hydroxylated monoclinic ZrO2(-111), with 4.5 bridging OH per nm², after replacing 4.5 OH per nm² by Cl, 1.33 nm² cell / r2SCAN+rVV10 (remark: from a provisional projection) / initial-state average ICOHP of the back bonds to O left unbroken, for surface Zr that gains 1 added Cl neighbours -3.95 eV / final-state average ICOHP of the unbroken back bonds to O of surface Zr atoms having 1 added Cl neighbours -4.01 eV
the reaction cyclo[CH(SiCl)CHCHCHCH]* → (Cp)* + SiCl* on Si-terminated TaSi2(10-12) / rev-vdW-DF2 / d_TS(Si-C), breaking bond 2.09 Å / ν_imag of the transition state (magnitude, slab frozen) 65 1/cm / net adsorbate charge at the transition state from Bader analysis -0.88 e / zero-point energy contribution to the forward activation barrier -0.05 eV
a-InGaZnO4, Zn atom (with a share of the trapped electrons; neighbours O at 1.94 and 2.13 Å; H at 1.86 Å; nearest metal Ga at 2.46 Å; 1.75 Å from the defect) at an O vacancy holding one H (charge -1; as H on metal; the missing O was bonded to 1 In, 2 Ga and 1 Zn; nearest metals Zn at 1.8 Å, Ga at 2.2 Å, Ga at 2.4 Å, In at 2.5 Å and Ga at 2.9 Å) / LAK on r2SCAN geometries (remark: such values missed their lab check; a learned potential made the glass; it may ionize in a larger cell; metals trap two of the electrons, and in HSE06 such forms are almost never as stable as charge +1; includes a lasting rearrangement of the glass; the sign means little, as η is near 1) / ⁶⁷Zn quadrupole coupling constant (C_Q) -20.8 MHz / asymmetry parameter η of the electric field gradient tensor 0.99
Si substituting for Al in a stack of amorphous Al2O3 sandwiched between TaN(001) electrodes, with 4.8 nm⁻² of excess O, 2.9 Å off the electrode's outermost plane at interface 1, site: 4 O, 8.0×10¹³ per cm² / HSE06 hybrid DFT (remark: one site in one model; includes a wider rearrangement of the stack; only its sign was checked against measurements) / shift of the metal/oxide barrier for electrons (positive toward higher effective work function) -0.34 eV